[r2SCAN meta-GGA] amorphous InGaZnO_x (In/Ga/Zn molar ratio 3/1/1), In atom (with a share of the trapped electrons; neighbours O at 2.03, 2.10 and 2.21 Å; nearest metal In at 2.71 Å; 3.85 Å from the defect) at interstitial H (charge -1; as a hydroxyl; nearest metals Zn at 2.4 Å, Zn at 2.7 Å, In at 2.7 Å, In at 2.9 Å and In at 2.9 Å) (remark: not checked against measurements; a learned potential made the glass; metals trap two of the electrons, and in HSE06 such forms are almost never as stable as charge +1; includes a lasting rearrangement of the glass; without the cell's charged background, about 0.2 eV higher per unit of positive charge; with the core hole its sign may differ): initial-state contribution to the In 1s binding energy shift from the average over In atoms in the defect-free film = 0.31 eV, initial-state In 1s core-level binding energy shift relative to the same atom in the defect-free structure = 0.45 eV
[r2SCAN meta-GGA] amorphous InGaZnO4 (cooled at 3 K/ps), In atom (bonded to 5 O; 2.97 Å from the defect) at an O vacancy with one H 3.7 Å away (charge -1; as H on metal; the missing O was bonded to 1 In, 1 Ga and 2 Zn; the metals nearest to the vacant site are Ga at 1.2 Å, Ga at 1.7 Å, Ga at 2.8 Å, Zn at 3.0 Å and In at 3.3 Å) (remark: not checked against measurements; a learned potential made the glass; it may ionize in a larger cell; metals trap two of the electrons, and in HSE06 such forms are almost never as stable as charge +1; without the cell's charged background, about 0.2 eV higher per unit of positive charge; with the core hole its sign may differ): initial-state contribution to the In 1s binding energy shift from the average over In atoms in the defect-free film = -0.14 eV, initial-state In 1s core-level binding energy shift relative to the same atom in the defect-free structure = 0.09 eV
[r2SCAN meta-GGA] amorphous In-Zn-O with In:Zn = 2:1, In atom (with a share of the trapped electrons; neighbours O at 2.11, 2.22, 2.35 and 2.47 Å; nearest metal In at 2.85 Å; 1.99 Å from the defect) at an O vacancy holding one H (charge -1; as H on metal; the missing O was bonded to 3 In; nearest metals In at 1.9 Å, In at 2.0 Å, In at 2.7 Å, Zn at 3.0 Å and Zn at 3.1 Å) (remark: not checked against measurements; a learned potential made the glass; it may ionize in a larger cell; metals trap two of the electrons, and in HSE06 such forms are almost never as stable as charge +1; without the cell's charged background, about 0.2 eV higher per unit of positive charge; with the core hole its sign may differ): initial-state contribution to the In 1s binding energy shift from the average over In atoms in the defect-free film = 0.54 eV, initial-state In 1s core-level binding energy shift relative to the same atom in the defect-free structure = 0.23 eV
[r2SCAN meta-GGA] In₂O₃ in the amorphous phase, In atom (neighbours O at 2.04, 2.07, 2.19, 2.19 and 2.30 Å; nearest metal In at 3.01 Å; 3.29 Å from the defect) at an O vacancy (charge +2; the missing O was bonded to 3 In; nearest metals In at 2.3 Å, In at 2.4 Å, In at 3.3 Å, In at 3.4 Å and In at 4.0 Å) (remark: not checked against measurements; a learned potential made the glass; includes a lasting rearrangement of the glass; without the cell's charged background, about 0.2 eV higher per unit of positive charge; with the core hole its sign may differ): initial-state contribution to the In 1s binding energy shift from the average over In atoms in the defect-free film = 0.36 eV, initial-state In 1s core-level binding energy shift relative to the same atom in the defect-free structure = 0.30 eV
[r2SCAN meta-GGA] amorphous In-Zn-O with In:Zn = 5:1, In atom (with a share of the trapped electrons; neighbours O at 2.16, 2.16, 2.19 and 2.33 Å; nearest metal In at 2.93 Å; 1.87 Å from the defect) at an O vacancy (charge 0; the missing O was bonded to 3 In; nearest metals In at 1.5 Å, In at 1.9 Å, In at 2.7 Å, In at 2.8 Å and Zn at 2.9 Å) (remark: not checked against measurements; a learned potential made the glass; with the core hole its sign may differ): initial-state contribution to the In 1s binding energy shift from the average over In atoms in the defect-free film = 0.55 eV, initial-state In 1s core-level binding energy shift relative to the same atom in the defect-free structure = 0.49 eV
[r2SCAN meta-GGA] amorphous In-Ga-O with In:Ga = 2:1, In atom (bonded to 6 O; 3.58 Å from the defect) at interstitial H (charge -1; as H on metal; nearest metals In at 2.0 Å, In at 2.0 Å, Ga at 3.0 Å, Ga at 3.2 Å and In at 3.5 Å) (remark: not checked against measurements; a learned potential made the glass; usually not the lowest form at this charge; includes a lasting rearrangement of the glass; without the cell's charged background, about 0.2 eV higher per unit of positive charge; with the core hole its sign may differ): initial-state contribution to the In 1s binding energy shift from the average over In atoms in the defect-free film = -0.18 eV, initial-state In 1s core-level binding energy shift relative to the same atom in the defect-free structure = 0.00 eV
[r2SCAN meta-GGA] amorphous InGaZnO_x (In/Ga/Zn molar ratio 5/1/3), In atom (bonded to 5 O; to 6 O without the defect; 2.74 Å from the defect) at interstitial H (charge +1; as a hydroxyl; nearest metals In at 2.5 Å, In at 2.6 Å, Zn at 2.6 Å, In at 2.7 Å and Zn at 2.7 Å) (remark: not checked against measurements; a learned potential made the glass; without the cell's charged background, about 0.2 eV higher per unit of positive charge; with the core hole its sign may differ): initial-state contribution to the In 1s binding energy shift from the average over In atoms in the defect-free film = 0.65 eV, initial-state In 1s core-level binding energy shift relative to the same atom in the defect-free structure = 0.30 eV
[r2SCAN meta-GGA] amorphous InGaZnO_x (In/Ga/Zn molar ratio 2/3/1), In atom (bonded to 5 O and 1 H; to 6 O without the defect; 2.06 Å from the defect) at interstitial H (charge -1; as H on metal; nearest metals In at 1.8 Å, In at 2.1 Å, Ga at 2.7 Å, Ga at 2.8 Å and In at 3.2 Å) (remark: not checked against measurements; a learned potential made the glass; the structure isn't a minimum in HSE06; usually not the lowest form at this charge; includes a lasting rearrangement of the glass; without the cell's charged background, about 0.2 eV higher per unit of positive charge; with the core hole its sign may differ): initial-state contribution to the In 1s binding energy shift from the average over In atoms in the defect-free film = 0.12 eV, initial-state In 1s core-level binding energy shift relative to the same atom in the defect-free structure = -0.11 eV
[r2SCAN meta-GGA] amorphous In-Ga-O with In:Ga = 3:1, In atom (bonded to 5 O and 2 H; to 6 O without the defect; 2.31 Å from the defect) at an O vacancy holding two H (charge 0; as two H on metals; the missing O was bonded to 2 In and 2 Ga; nearest metals Ga at 1.8 Å, In at 2.3 Å, Ga at 2.5 Å, In at 2.6 Å and Ga at 3.5 Å) (remark: not checked against measurements; a learned potential made the glass; with the core hole its sign may differ): initial-state contribution to the In 1s binding energy shift from the average over In atoms in the defect-free film = 0.16 eV, initial-state In 1s core-level binding energy shift relative to the same atom in the defect-free structure = 0.39 eV
[r2SCAN meta-GGA] amorphous In-Ga-Zn oxide (In:Ga:Zn = 3:1:2), In atom (with a share of the trapped electrons; neighbours O at 2.23, 2.25, 2.28 and 2.30 Å; nearest metal Zn at 3.10 Å; 1.66 Å from the defect) at an O vacancy with one H 3.3 Å away (charge -1; as H on metal; the missing O was bonded to 3 In and 1 Zn; the metals nearest to the vacant site are In at 1.7 Å, In at 2.1 Å, In at 2.5 Å, In at 2.7 Å and Zn at 3.7 Å) (remark: not checked against measurements; a learned potential made the glass; it may ionize in a larger cell; metals trap two of the electrons, and in HSE06 such forms are almost never as stable as charge +1; without the cell's charged background, about 0.2 eV higher per unit of positive charge; with the core hole its sign may differ): initial-state contribution to the In 1s binding energy shift from the average over In atoms in the defect-free film = 0.28 eV, initial-state In 1s core-level binding energy shift relative to the same atom in the defect-free structure = 0.38 eV
[r2SCAN meta-GGA] amorphous In-Ga-Zn oxide (In:Ga:Zn = 10:1:1), In atom (bonded to 6 O; 3.71 Å from the defect) at interstitial H (charge -1; as H on metal; nearest metals In at 1.8 Å, Ga at 2.3 Å, In at 2.9 Å, In at 2.9 Å and In at 3.7 Å) (remark: not checked against measurements; a learned potential made the glass; usually not the lowest form at this charge; without the cell's charged background, about 0.2 eV higher per unit of positive charge; with the core hole its sign may differ): initial-state contribution to the In 1s binding energy shift from the average over In atoms in the defect-free film = -0.69 eV, initial-state In 1s core-level binding energy shift relative to the same atom in the defect-free structure = -0.11 eV
[r2SCAN meta-GGA] amorphous In-Ga-O with In:Ga = 1:1, In atom (bonded to 6 O and 1 H; to 5 O without the defect; 2.15 Å from the defect) at interstitial H (charge -1; as H on metal; nearest metals In at 1.8 Å, In at 2.1 Å, Ga at 2.7 Å, In at 3.2 Å and Ga at 3.4 Å) (remark: not checked against measurements; a learned potential made the glass; usually not the lowest form at this charge; includes a lasting rearrangement of the glass; without the cell's charged background, about 0.2 eV higher per unit of positive charge; with the core hole its sign may differ): initial-state contribution to the In 1s binding energy shift from the average over In atoms in the defect-free film = 0.11 eV, initial-state In 1s core-level binding energy shift relative to the same atom in the defect-free structure = -0.09 eV
[r2SCAN meta-GGA] amorphous InGaZnO_x (In/Ga/Zn molar ratio 4/1/1), In atom (bonded to 5 O; 3.70 Å from the defect) at an O vacancy holding two H (charge 0; as two H on metals; the missing O was bonded to 3 In; nearest metals In at 2.1 Å, In at 2.2 Å, In at 2.2 Å, In at 3.0 Å and In at 3.4 Å) (remark: not checked against measurements; a learned potential made the glass; with the core hole its sign may differ): initial-state contribution to the In 1s binding energy shift from the average over In atoms in the defect-free film = 0.23 eV, initial-state In 1s core-level binding energy shift relative to the same atom in the defect-free structure = 0.04 eV
[r2SCAN meta-GGA] amorphous In-Ga-Zn oxide (In:Ga:Zn = 1:2:1), In atom (with a share of the trapped electrons; neighbours O at 2.04, 2.17 and 2.20 Å; nearest metal Ga at 2.85 Å; 1.79 Å from the defect) at an O vacancy (charge 0; the missing O was bonded to 1 In, 1 Ga and 1 Zn; nearest metals Ga at 1.7 Å, In at 1.8 Å, Zn at 1.9 Å, Ga at 3.7 Å and In at 4.0 Å) (remark: not checked against measurements; a learned potential made the glass; with the core hole its sign may differ): initial-state contribution to the In 1s binding energy shift from the average over In atoms in the defect-free film = 0.40 eV, initial-state In 1s core-level binding energy shift relative to the same atom in the defect-free structure = 0.32 eV
[r2SCAN meta-GGA] amorphous In-Ga-O with In:Ga = 1:2, In atom (bonded to 6 O; 3.72 Å from the defect) at interstitial H (charge -1; as a hydroxyl; nearest metals Ga at 2.5 Å, Ga at 2.6 Å, In at 2.9 Å, In at 3.1 Å and Ga at 3.3 Å) (remark: not checked against measurements; a learned potential made the glass; it may ionize in a larger cell; metals trap two of the electrons, and in HSE06 such forms are almost never as stable as charge +1; without the cell's charged background, about 0.2 eV higher per unit of positive charge; with the core hole its sign may differ): initial-state contribution to the In 1s binding energy shift from the average over In atoms in the defect-free film = -0.52 eV, initial-state In 1s core-level binding energy shift relative to the same atom in the defect-free structure = 0.02 eV
[r2SCAN meta-GGA] amorphous InGaZnO_x (In/Ga/Zn molar ratio 5/1/6), In atom (bonded to 4 O; to 5 O without the defect; 2.48 Å from the defect) at an O vacancy (charge +2; the missing O was bonded to 3 In and 1 Ga; nearest metals In at 2.4 Å, In at 2.5 Å, Ga at 2.6 Å, In at 2.8 Å and Zn at 3.4 Å) (remark: not checked against measurements; a learned potential made the glass; without the cell's charged background, about 0.2 eV higher per unit of positive charge; with the core hole its sign may differ): initial-state contribution to the In 1s binding energy shift from the average over In atoms in the defect-free film = 0.08 eV, initial-state In 1s core-level binding energy shift relative to the same atom in the defect-free structure = 0.44 eV
[r2SCAN meta-GGA] amorphous In-Zn oxide (In:Zn = 1:3), In atom (bonded to 5 O; 3.70 Å from the defect) at an O vacancy with one H 3.5 Å away (charge -1; as H on metal; the missing O was bonded to 1 In and 3 Zn; the metals nearest to the vacant site are Zn at 1.5 Å, Zn at 2.0 Å, Zn at 2.1 Å, In at 2.1 Å and In at 3.5 Å) (remark: not checked against measurements; a learned potential made the glass; it may ionize in a larger cell; metals trap two of the electrons, and in HSE06 such forms are almost never as stable as charge +1; without the cell's charged background, about 0.2 eV higher per unit of positive charge; with the core hole its sign may differ): initial-state contribution to the In 1s binding energy shift from the average over In atoms in the defect-free film = 0.28 eV, initial-state In 1s core-level binding energy shift relative to the same atom in the defect-free structure = -0.15 eV
[r2SCAN meta-GGA] amorphous In-Ga-Zn oxide (In:Ga:Zn = 2:1:2), In atom (bonded to 5 O; 2.91 Å from the defect) at an O vacancy (charge 0; the missing O was bonded to 1 In, 1 Ga and 1 Zn; nearest metals Ga at 1.7 Å, Zn at 1.8 Å, Zn at 2.6 Å, In at 2.9 Å and Ga at 3.7 Å) (remark: not checked against measurements; a learned potential made the glass; with the core hole its sign may differ): initial-state contribution to the In 1s binding energy shift from the average over In atoms in the defect-free film = 0.48 eV, initial-state In 1s core-level binding energy shift relative to the same atom in the defect-free structure = 0.03 eV
[r2SCAN meta-GGA] amorphous InGaZnO_x (In/Ga/Zn molar ratio 1/1/2), In atom (bonded to 5 O and 1 H; to 5 O without the defect; 1.95 Å from the defect) at an O vacancy holding one H (charge -1; as H on metal; the missing O was bonded to 2 In and 2 Zn; nearest metals Zn at 1.7 Å, Zn at 2.0 Å, In at 2.1 Å, In at 2.1 Å and In at 3.1 Å) (remark: not checked against measurements; a learned potential made the glass; it may ionize in a larger cell; metals trap two of the electrons, and in HSE06 such forms are almost never as stable as charge +1; without the cell's charged background, about 0.2 eV higher per unit of positive charge; with the core hole its sign may differ): initial-state contribution to the In 1s binding energy shift from the average over In atoms in the defect-free film = -0.22 eV, initial-state In 1s core-level binding energy shift relative to the same atom in the defect-free structure = -0.21 eV
[r2SCAN meta-GGA] amorphous In-Zn-O with In:Zn = 1:5, In atom (neighbours O at 2.07, 2.17, 2.23, 2.41 and 2.45 Å; H at 1.78 Å; nearest metal Zn at 2.98 Å; 1.78 Å from the defect) at interstitial H (charge -1; as H on metal; nearest metals In at 1.8 Å, Zn at 2.7 Å, In at 2.8 Å, Zn at 2.9 Å and Zn at 2.9 Å) (remark: not checked against measurements; a learned potential made the glass; usually not the lowest form at this charge; includes a lasting rearrangement of the glass; without the cell's charged background, about 0.2 eV higher per unit of positive charge; with the core hole its sign may differ): initial-state contribution to the In 1s binding energy shift from the average over In atoms in the defect-free film = 0.03 eV, initial-state In 1s core-level binding energy shift relative to the same atom in the defect-free structure = -0.20 eV
[r2SCAN meta-GGA] amorphous InGaZnO_x (In/Ga/Zn molar ratio 1/4/1), In atom (bonded to 5 O; 3.60 Å from the defect) at an O vacancy (charge +2; the missing O was bonded to 3 Ga; nearest metals Ga at 1.7 Å, Ga at 2.3 Å, Ga at 2.3 Å, Ga at 3.4 Å and Ga at 3.6 Å) (remark: not checked against measurements; a learned potential made the glass; without the cell's charged background, about 0.2 eV higher per unit of positive charge; with the core hole its sign may differ): initial-state contribution to the In 1s binding energy shift from the average over In atoms in the defect-free film = 0.10 eV, initial-state In 1s core-level binding energy shift relative to the same atom in the defect-free structure = 0.24 eV